First-principles data

wurtzite-structure CdS (P6₃mc) with an Al concentration of 1.2×10²¹ cm⁻³, i.e. 6.25% of the Cd replaced (periodic array of neutral dopants, at the undoped r2SCAN+rVV10 lattice, no spin-orbit coupling) was studied in LAK on r²SCAN geometries (remark: not checked against measurements), where its E_F relative to the CB edge (undoped host, rigid bands, equal number of added electrons) equals 1.285 eV and its N(E_F) of the undoped host with rigid bands filled to the same electron concentration equals 2.3e+21 per eV per cm³.
the gas-phase protolysis Ti(CH3)2Cp2 + HI → Ti(CH3)Cp2I + CH4 was studied in r²SCAN-D4//ωB97X-D3(BJ) (remark: the same calculation in ωB97M-V missed its lab check on transition metals' reaction enthalpies), where its molar reaction enthalpy Δ_rH at T = 298 K equals -188.0 kJ mol⁻¹.
adsorbed NiCl2 on NiAl(110) (mixed Al/Ni termination, CH3 precoverage 7.5 nm⁻²) (0.94 nm² cell) was studied in RPBE//rev-vdW-DF2 (remark: the same calculation in rev-vdW-DF2 missed its lab check on clean surfaces; the layer rearranges into a higher form than its reference, and a lower one may exist; the layer has a lower arrangement that the search missed), where its E_ad (negative = bound) equals -0.58 eV and its ΔE_ads relative to the clean surface (positive = weaker adsorption) equals 1.42 eV.
ZrO2 with the monoclinic P21/c structure and 6.25% cationic substitution by Sn (clamped to the polar phase's (001) plane at 0% biaxial strain, in its own lowest orientation, one quasi-random Zr30Sn2O64 cell) was studied in PBEsol (remark: not checked against measurements), where its shortest edge length of the pseudo-cubic unit cell equals 5.048 Å, its b_pc (a_pc ≤ b_pc ≤ c_pc) equals 5.263 Å and its length of the longest pseudocubic cell edge equals 5.282 Å.
Within HSE06, a technetium-on-zirconium substitution in monoclinic ZrO2 (charge 0, spin 3/2, about C1 symmetry, nucleus: O with 3 Zr at 2.08 to 2.16 Å, 2.77 Å from the atom with the most spin) is found to have a ¹⁷O HFC principal value A_ii (lowest in magnitude) of -4.20 MHz, a ¹⁷O A-tensor eigenvalue of intermediate magnitude of -4.35 MHz, a principal component of A(¹⁷O) with the largest absolute value of -9.44 MHz and a core spin-polarisation contribution to A_iso(¹⁷O) of 1.10 MHz.
Within r²SCAN+rVV10, an I atom (bonded to Si) of intact adsorbed SiI4 on Ru(0001)-(2×2) with 0.25 ML of O in hcp sites (coverage 0.99 per nm²) (remark: at best metastable, as a reacted form is lower) is found to have an iodine–silicon bond length of 2.52 Å and a height above the topmost non-hydrogen atom of the adsorbate-free surface of 4.3 Å.
polar orthorhombic (Pca21) HfO2 with Ca on 6.25% of the cation sites and compensating vacancies on 3.12% of the O sites ((111) film at +2% biaxial strain, one quasi-random Hf30Ca2O62 cell, uniform polarization reversal with the polar and spacer layers swapping roles) was studied in r²SCAN+rVV10 (remark: not checked against measurements), where its energy barrier for polarization reversal equals 44.9 meV per formula unit, its reaction energy of polarization switching, E_final − E_initial, without dopant rearrangement equals 30.4 meV per formula unit, its P_sp (half the switching charge along c) equals 38.9 μC cm⁻² and its P_s (⊥ film plane) equals 22.0 μC cm⁻².
a regular Si-O bond near the HfO2/Si(001) interface (0.4 Å into the Si from interface 1, the upper (001) face of Si against HfO2, total charge 0, reaction: among the atoms of Si-O + HF, a step that breaks Si-O, Hf-O, O-Hf, O-H, Hf-F, Hf-O, O-Hf, Hf-O and Hf-F and forms Si-F, O-H, O-Hf, O-Hf, Hf-O, Hf-O and O-Hf) was studied in HSE06 + transition-state theory with a kT/h prefactor (remark: one path at one site in one model; a more direct path may be much lower; may include a change elsewhere in the stack; not checked against measurements), where its decadic logarithm of the forward rate constant in 1/s, corrected for zero-point energy, at 125 °C equals -19.4, its decadic logarithm of the forward rate constant in 1/s, corrected for zero-point energy, at 400 °C equals -6.0, its log10(k_rev/s⁻¹) with zero-point energy correction at 125 °C equals 10.0 and its log10(k_rev/s⁻¹) with zero-point energy correction at 400 °C equals 11.4.
Within r²SCAN+rVV10, one H2 molecule in HfAl2O5 in non-crystalline form (at one cell's bottleneck, centred 1.61 Å from the nearest atom of the undisturbed glass, closest contact H to O 1.74 Å) (remark: a learned potential made the glass; bonds of the glass change; for the intact gas, which may also react with the glass; one of the path's saddles is unconfirmed, so the barrier may be too low) is found to have a distance covered in the barrier-crossing hop of 0.8 Å, a Δr_max of the glass atoms (initial to final state of the jump) of 1.3 Å, an E_TS − E(shallower site) for that single hop at coarser settings of 0.11 eV and an E_m of that single hop from its lower-energy site (coarser settings) of 0.90 eV.
A scandium-on-hafnium substitution complexed with a copper interstitial defect in monoclinic HfO2 [P2_1/c] (charge -1, spin 1/2, about C1 symmetry, nucleus: Hf with 7 O at 2.03 to 2.28 Å, 4.35 Å from the atom with the most spin) was studied in HSE06 (remark: hardly checked against measurements for such a metal; this charge is never the stable one; the orbital term is left out, and may be large; the isotropic part lacks core polarization), where its ¹⁷⁷Hf HFC principal value A_ii (lowest in magnitude) equals 40.3 MHz, its ¹⁷⁷Hf principal hyperfine coupling constant (middle by magnitude) equals 41.1 MHz and its hafnium-177 hyperfine interaction tensor eigenvalue farthest from zero equals 44.3 MHz.
Within PBEsol ΔSCF on r²SCAN+rVV10 geometries, an F atom (in a molecule with no bond to the surface; bonded to H; accepting an H bond from O, donating an H bond to O) of intact adsorbed HF on OH/H-terminated Si(100)-(2×1) (one of each per dimer, all OH on the same side of the dimer row) (coverage 0.85 per nm²) (remark: not checked against measurements; the surface is metastable, as it has a lower form) is found to have a F 1s core-level shift (CLS) from the line of F bound to H in gas-phase HF of -3.47 eV.
Within rev-vdW-DF2//r²SCAN+rVV10, the etch step (*Ge)2(*GeH)Ge(OH) + H2O(g) → (*Ge)2Ge(OH)2 + *GeH2 (H2O breaking the Ge-Ge dimer bond) on Ge(100)-(2×1) surface with one OH and one H per dimer (all OH on the same side of the dimer row) (at the Ge that starts bonded to O at 1.80, Ge at 2.44, Ge at 2.45 and Ge at 2.51 Å, whose 2.51 Å bond breaks, 1.28 nm² cell) (remark: r2SCAN+rVV10 missed its lab check on barriers) is found to have an activation barrier relative to the adsorbed reactants of 1.08 eV, an energy of the transition state with respect to the infinitely separated reactants of 0.41 eV and a reverse activation energy of 0.55 eV.
An iron-on-gallium substitution complexed with a sulfur-on-oxygen substitution in β-Ga2O3 (charge 0, spin 5/2, on the O site with 3 Ga at a mean 1.91 Å and the Ga site with 6 O at a mean 2.00 Å, about C1 symmetry, nucleus: O with 2 Ga at 1.84 Å and 1 Fe at 1.94 Å, 1.94 Å from the atom with the most spin) was studied in HSE06, where its ¹⁷O HFC principal value A_ii (lowest in magnitude) equals -12.9 MHz, its ¹⁷O A-tensor eigenvalue of intermediate magnitude equals -16.1 MHz, its principal component of A(¹⁷O) with the largest absolute value equals -19.6 MHz and its core spin-polarisation contribution to A_iso(¹⁷O) equals 2.98 MHz.
Within harmonic transition-state theory on r²SCAN+rVV10//rev-vdW-DF2, the reaction RuCl4* → RuCl3* + Cl* on Ru/Si-terminated CsCl-type RuSi(110) precovered with 6.2 Cl per nm² (0.97 nm² cell) (remark: the same calculation in rev-vdW-DF2 missed its lab check on clean surfaces' barriers; the saddle has no imaginary mode on a rigid slab; the surface itself rearranges; the layer rearranges into a higher form than its reference, and a lower one may exist; the search may have missed a lower arrangement of the layer; any barrier to entering the layer is left out; may be too fast, as any rise to the separated fragments isn't counted; may be bound too weakly, as this method favours another spin) is found to have a log10 γ (reaction probability per gas-phase collision with the surface, no blocking by the layer, 300 °C) of 0.0.
Within HSE06, a tungsten-on-tin substitution in rutile SnO2 [P4_2/mnm] (charge +1, spin 1/2, about D2h symmetry, nucleus: O with 3 Sn at 2.05 to 2.06 Å, 4.98 Å from the atom with the most spin, mean of 4 alike) (remark: sensitive to the k-mesh; rough, as it's sensitive to the k-mesh) is found to have a ¹⁷O HFC principal value A_ii (lowest in magnitude) of -0.22 MHz, a ¹⁷O A-tensor eigenvalue of intermediate magnitude of -0.27 MHz, a principal component of A(¹⁷O) with the largest absolute value of -1.89 MHz and a core spin-polarisation contribution to A_iso(¹⁷O) of 0.36 MHz.
The reaction O-H* + WF6 → O-WF5* + HF (first ligand exchange) on hydroxylated bixbyite In2O3(111) surface with a bridging OH density of 3.4 nm⁻² (1.78 nm² cell) was studied in r²SCAN+rVV10 (remark: other bonds change too), where its Bader partial charge of the reacting hydrogen atom at the transition state equals 0.69 e, its Bader partial charge of the reacting tungsten atom at the transition state equals 3.38 e and its Bader partial charge of the reacting fluorine atom at the transition state equals -0.76 e.
Within r²SCAN+rVV10//rev-vdW-DF2, the reaction Ni(CH2CHCH2)(Cp)* → Ni(CH2CHCH)(Cp)* + H* on Ni-terminated δ-Ni2Si(100) (axes b < a < c) precovered with 7.6 H per nm² (1.05 nm² cell) (remark: the same calculation in rev-vdW-DF2 missed its lab check on clean surfaces' barriers; the layer rearranges into a higher form than its reference, and a lower one may exist; an adsorbate's ring lies on the surface, and has nearly left its metal; the barrier may be too high, as the path starts above the reactants' lowest state) is found to have an E_a from the adsorbed reactant of 1.02 eV.
The reaction O-B(OiPr)2* + H2O → O-B(OH)(OiPr)* + iPrOH (co-reactant's ligand exchange; following O-H* + B(OiPr)3 → O-B(OiPr)2* + iPrOH; the grafted B is bonded to one O of the surface) on α-cristobalite SiO2(101) surface with 4.9 single silanol groups/nm² (1.63 nm² cell) was studied in transition-state theory on HSE06-D3(BJ)//r²SCAN+rVV10 with a ωB97M-V cluster correction (remark: r2SCAN+rVV10 missed its lab check on barriers; the products lie above the transition state), where its log10 of the number of barrier crossings per second per free site from the gas at 1 Torr and 100 °C equals -2.5, its log10 of the number of barrier crossings per second per free site from the gas at 1 Torr and 200 °C equals -1.9, its log10 of the number of barrier crossings per second per free site from the gas at 1 Torr and 300 °C equals -1.5, its log10 of the number of barrier crossings per second per free site from the gas at 1 Torr and 400 °C equals -1.3, its lg(k/s⁻¹) for passage over the barrier from the adsorbed state at 100 °C equals 1.6 and its lg(k/s⁻¹) for passage over the barrier from the adsorbed state at 200 °C equals 3.7.
Within HSE06 on r²SCAN geometries, an In atom (bonded to 6 O; 3.99 Å from the defect) at an O vacancy (charge 0; the missing O was bonded to 3 In and 1 Ga; nearest metals In at 2.0 Å, In at 2.1 Å, In at 2.1 Å, Ga at 2.3 Å and Ga at 4.0 Å) in amorphous In-Ga oxide (In:Ga = 2:1) (remark: such values missed their lab check, which had only other elements; a learned potential made the glass; it may ionize in a larger cell) is found to have a ¹¹⁵In nuclear quadrupole coupling constant (C_Q) of 211 MHz.
Within r²SCAN+rVV10, one Cs atom on suspended single-layer 1H-WSe2 with one O substituting for Se on the upper side (where it lands from above) is found to have a Cs Bader charge of 0.89 e, a closest Cs–O distance of 2.79 Å, a closest Cs–Se distance of 3.82 Å and a closest Cs–W distance of 4.21 Å.
Within PBEsol ΔSCF on r²SCAN geometries, a germanium-on-yttrium substitution complexed with a germanium-on-yttrium substitution in cubic Y2O3 [Ia-3] (charge -2, on the Y site with 6 O at 2.25 to 2.33 Å and the Y site with 6 O at 2.28 Å, atom: Ge with 3 O at 1.91 to 2.03 Å, part of the defect) (remark: such values missed their lab check) is found to have a Ge 2p BE shift referenced to the germanium-on-yttrium defect with charge +1 of -2.01 eV.
Within PBEsol on r²SCAN+rVV10 geometries, a shorted capacitor of polar (Pca21) HfO2 (001) between Mo(110) electrodes (8 cation planes thick, bcc Mo strained to fit the film, abrupt single-domain model, polarization counted from cubic fluorite, polarized from bottom to top, with one O moved from the film's outermost layer into the electrode at the bottom interface, one per 79 Å², neutral cell) (remark: the same calculation in r2SCAN+rVV10 missed its lab check) is found to have an energy to transfer that O atom into the electrode of 2.72 eV.
Within r²SCAN+rVV10//rev-vdW-DF2, RhCl(PF3)2 on Rh(111) with 11.4 preadsorbed Al atoms per nm² (1.57 nm² cell) (remark: the same calculation in rev-vdW-DF2 missed its lab check on clean surfaces; the surface itself rearranges; the layer rearranges into a lower form than its reference; an adsorbed state may be short-lived; it may split as it lands; the search may have missed a lower arrangement of the layer; the slab's lower magnetic state isn't used) is found to have an E_ad (negative = bound) of -4.83 eV.
A hafnium-on-aluminum substitution complexed with a silicon-on-aluminum substitution in rhombohedral LaAlO3 (charge +2) was studied in r2SCAN, where its Bader charge on a single O atom at 3.9 Å from the defect centre equals -1.45 e, its Bader charge on a single La atom at 4.6 Å from the defect centre equals 2.16 e and its mean Bader charge on 2 La atoms at 4.7 Å from the defect centre equals 2.16 e.